Computed values

Q: What does LDA give for CoPdSi (F-43m)?
A: The DOS near EF (about ±0.2 eV) is 0.623 states/eV per atom and the average band velocity magnitude at EF is 4.348 10⁵ m/s.